Calculated properties

At the r2SCAN level, V2ReCo [Fm-3m, #225] shows a net moment of 0.46 μB per atom.